1. hexagonal GaN, substitutional Pb on the Ga site, ground-state structure at each charge state q: DFT-HSE06 (remark: not checked against measurements) (0/-1) acceptor level above the valence band 3.06 eV, pressure coefficient of the (0/-1) transition level relative to the valence band maximum 21 meV/GPa, pressure coefficient of the energy separation from the (0/-1) level up to the CBM 17 meV/GPa